Calculated properties

RPBE on r²SCAN+rVV10 geometries run on Na on free-standing pristine 1L 1H-MoS2 under +6% biaxial strain (tensile) (remark: not checked against measurements) finished: ΔE‡ for passage through the sheet, relative to the landing site = 4.53 eV
B2GP-PLYP-D3(BJ)//ωB97X-D3(BJ) run on gaseous iPrNH2, name: isopropylamine finished: vertical ionization potential = 9.40 eV, first adiabatic ionization energy = 8.63 eV
HSE06-D3(BJ)//r²SCAN+rVV10 with a CCSD(T) cluster correction run on hydrogen-terminated silicon (111) with one Si-H bond per top-layer atom, etch step (*Si)SiH3 + HF(g) + H2O(g) → *SiH + H2O(g) + SiH3F(g) (HF breaking the last Si-Si back bond, with H2O as the proton's relay), 1.15 nm² supercell (remark: not checked against measurements) finished: coadsorption energy E_coads of both reactant molecules (negative = bound) = -0.59 eV, E(separated products) − E(separated reactants) = -0.93 eV, E(adsorbed products) − E(separated reactants) = -1.34 eV, energy required to desorb both gaseous products = 0.41 eV
DFT (r2SCAN) run on sapphire (Al2O3), interstitial hydrogen diffusion, path: the lowest for long-range travel, charge +1 (remark: not checked against measurements) finished: ΔP_min, lowest principal value of the transition-state elastic dipole tensor less the orientational average of the ground-state one (P > 0 for expansion) = -3.8 eV, ΔP2 (ΔP1 ≤ ΔP2 ≤ ΔP3), principal values of the saddle-point elastic dipole minus the orientation-averaged ground-state dipole, positive = expansive = -1.6 eV, largest principal value of the saddle-point elastic dipole tensor relative to the orientationally averaged ground-state dipole tensor (positive for lattice expansion) = 7.8 eV